Q: What does GGA-PBE give for aluminum replacing zinc (Al_Zn) (site 2 of 2) in MgCdZn2O4 (Pm, #6) (1 in 8)?
A: The computed widest gap in the density of states around EF is 0.919 eV and the computed highest occupied to lowest unoccupied eigenvalue gap is 0.000 eV.

Q: What does GGA-PBEsol give for the (11-20) surface of RuRh (P-6m2) (8.1 Å film)?
A: The near-Fermi-level density of states (DOS, window half-width ≈ 0.2 eV) is 1.672 states/eV per atom.

Q: What does GGA-PBE give for K3ScV2O8 (P-3m1)?
A: The formation enthalpy is -2.6 eV atom⁻¹.

Task: estimate the DFT-LDA result for a (010) slab of orthorhombic MnCoSi (7.2 Å film).
Answer: vacuum work function 4.7 eV